Simulation summary

Ti6Fe2CoIr3 [I4mm] / PET-OMat-S (machine-learned potential) / bulk modulus B 179 GPa
Si8C2Sn3Ge3 [C2] / DFT-HSE06 (remark: doubtful: it includes the strain energy of another functional's geometry) / formation energy from the elements 0.32 eV/atom
Ga2AlPSb2 [I-4m2], neutral Al vacancy, 30-atom cell, from the pure elements / r2SCAN+D3(BJ)-ATM (remark: doubtful: it includes the strain energy of another functional's geometry) / defect formation energy 2.44 eV
ordered In0.4Ga0.6As0.6Sb0.4 [Cm] / DFT-PBEsol / G_VRH 30.34 GPa / Young's modulus E in the Hill approximation 76.96 GPa / Poisson's ratio (Voigt–Reuss–Hill average) 0.268 / empirical-model Hv 4.581 GPa / aggregate compressional wave velocity V_P 4.149 km s⁻¹ / aggregate shear-wave velocity V_S 2.335 km s⁻¹
Ag2Cu3In [P3m1] / DFT-HSE06 / N(E) within ~0.4 eV of E_F 0.265 states/eV per atom
MgI2 [P3m1], 2D form, 4 layers / HSEsol / E_vac − E_CBM 2.64 eV
ordered Cd1.5Hg2.5BeSTe4 [Pm] / DFT-r2SCAN / formation energy referenced to the R3m phases of Cd4BeSTe4 and Hg4BeSTe4 -2.058 meV per atom
Gd4RhIn [F-43m], Ge dopant on an In site, 1 in 4 / DFT-PBEsol / substitution energy -0.23 eV